Computed values

Compound & System & Functional & Remark & Mean ICOHP for F-Ga pairs where the added F binds to 1 Ga [eV] & Average F–Ga ICOBI of added F atoms coordinated to 1 Ga \\
\hline
previously adsorbate-free (10$\bar{1}$0) face of GaN loaded with 4.1 HF per square nanometer & 0.99 nm^2 surface supercell & r²SCAN+rVV10 & from a provisional projection & -6.95 & 0.64 \\